Calculated properties

Within r2SCAN, a (010)-oriented surface of cadmium antimonide (CdSb) in Pbca, no. 61 (12.4-Å-thick slab) is found to have an average nearest-neighbor distance of 2.807 angstrom, a vertical distance between the film's topmost and bottommost nuclei of 10.26 angstrom and a shortest interatomic distance d_min of 2.774 angstrom.
The (100) surface of Sr2NiMoO6 in I4/m (5.6 Å film) was studied in PBE (remark: not the ground state), where its electron affinity equals 3.53 eV.
A (100)-oriented surface of ordered W₀.₂₅Mo₀.₇₅ in C2/m, no. 12 (13.3-Å-thick slab) was studied in PBEsol, where its vacuum work function equals 4.71 eV.
The (100) surface of TiTaGe2Si2 in C2 (10.6 Å film) was studied in PBE (remark: doubtful: it includes the strain energy of another functional's geometry), where its E_surf equals 1.66 J m-2.
Within PET-OMat-S (machine-learned potential), a (110)-oriented surface of manganese telluride (MnTe) in Fm3̄m, no. 225 (5.9-Å-thick slab) (remark: not the ground state) is found to have an E_surf of 0.55 J m-2.
Within PBEsol+D3, the Biᵢ⁰ defect in demicheleite-(Cl) (bismuth sulfochloride) in Pnma, no. 62 (vs. pure elements, 24 atoms/cell) (remark: doubtful: it includes the strain energy of another functional's geometry) is found to have a defect formation energy of 1.83 eV.
Within PBE, a (110)-oriented surface of LaSO in Cmce, no. 64 (5.4-Å-thick slab) is found to have an electron affinity of 1.97 eV.
A (0001)-oriented surface of hexagonal tungsten disilicide (11.1-Å-thick slab) was studied in PBE, where its vacuum work function equals 4.35 eV. In experiments on WSi2 (I4/mmm), the work function is 4.7 eV (300 K).